DFT results

compound & case & functional & remark & result \\
\hline
Ge-Ge scission by HF2⁻(aq) (Ge model cluster: GeHF2-GeH3) & associative alternative to the lowest reaction path identified, at 1 M etchant with 3 more explicit waters & PBE0-D3(BJ)/SMD//B3LYP-D4 & this method missed its lab check; rough, as a constrained structure stands in for a saddle; ωB97M-V's barriers for Ge and SiGe are far above those from measured etch rates & ΔG‡(25 °C, largest rise from reactants or any earlier minimum) 143.0 kJ/mol \\
Ge-H cleavage in Ge(GeH3)2F-H by F⁻ (Ge cluster model, aqueous) & 1 M etchant, 3 more waters treated explicitly, associative channel & PBE0-D3(BJ)/SMD//B3LYP-D4 & this method missed its lab check; ωB97M-V's barriers for Ge and SiGe are far above those from measured etch rates & ΔG‡(25 °C, largest rise from reactants or any earlier minimum) 150.8 kJ/mol; log10 of the per-bond transition state theory rate in s⁻¹ at 25 °C in 1 M etchant -13.6 \\